At the hybrid DFT (HSE06) level, WAc₃O₇ (Cmcm) shows a computed minimum direct energy gap of 1.62 eV.